DFT results

1. SiC in F-43m, #216, helium interstitial at the C-core Lomer edge dislocation, Burgers vector 1/2⟨110⟩, line along ⟨110⟩, glide plane (001), core structure: 5/7 ring, one defect per 12.3 Å of line: dielectric-dependent r2SCAN hybrid on r2SCAN geometries (remark: the same calculation in r2SCAN missed its lab check in Si; the crystal between the cell's cores is strongly sheared) defect–dislocation interaction energy at defect charge q = 0, with attraction counted as positive 1.49 eV
2. GaAs in F-43m, Bi on As's site at the As core of the Lomer edge dislocation, Burgers vector 1/2⟨110⟩, line along ⟨110⟩, glide plane (001), core structure: 5/7 ring, one defect per 16.0 Å of line: r2SCAN (remark: this method missed its lab check in Si; the crystal between the cell's cores is strongly sheared) segregation energy to the dislocation with E_F at VBM + 0.24 eV, sign chosen so that positive means attraction 0.60 eV, segregation energy to the dislocation with E_F at VBM + 0.37 eV, sign chosen so that positive means attraction 0.60 eV
3. Si in Fd-3m, #227, substitutional Pd on the Si site at the 90° Shockley partial dislocation, Burgers vector 1/6⟨112⟩, line along ⟨110⟩, glide plane (111), core structure: glide set, with the single-period reconstruction, one defect per 15.4 Å of line: r2SCAN (remark: this method missed its lab check) segregation energy to the dislocation with E_F at VBM + 0.08 eV, sign chosen so that positive means attraction 1.58 eV, segregation energy to the dislocation with E_F at VBM + 0.59 eV, sign chosen so that positive means attraction 1.74 eV
4. InP in F-43m, #216, Be substituting for In at the P core of the Lomer edge dislocation, Burgers vector 1/2⟨110⟩, line along ⟨110⟩, glide plane (001), core structure: 5/7 ring, one defect per 16.7 Å of line: r2SCAN (remark: this method missed its lab check in Si; includes the potential of a charged line, which depends on the cell; the crystal between the cell's cores is strongly sheared) defect–dislocation interaction energy at defect charge q = -1, with attraction counted as positive 0.88 eV
5. GaSb in F-43m, #216, interstitial hydrogen at the 30° Shockley partial with an antimony core, Burgers vector 1/6⟨112⟩, line along ⟨110⟩, glide plane (111), core structure: glide set, with its core atoms paired along the line, one defect per 17.3 Å of line: r2SCAN (remark: this method missed its lab check in Si; includes the potential of a charged line, which depends on the cell) segregation energy to the dislocation with E_F at VBM + 0.09 eV, sign chosen so that positive means attraction 0.71 eV, segregation energy to the dislocation with E_F at VBM + 0.36 eV, sign chosen so that positive means attraction 1.15 eV
6. AlSb in F-43m, #216, Be_Al at the Sb core of the 30° Shockley partial dislocation, Burgers vector 1/6⟨112⟩, line along ⟨110⟩, glide plane (111), core structure: glide set, with its core atoms paired along the line, one defect per 17.5 Å of line: dielectric-dependent r2SCAN hybrid on r2SCAN geometries (remark: the same calculation in r2SCAN missed its lab check in Si; includes the potential of a charged line, which depends on the cell) defect–dislocation interaction energy at defect charge q = -1, with attraction counted as positive 0.26 eV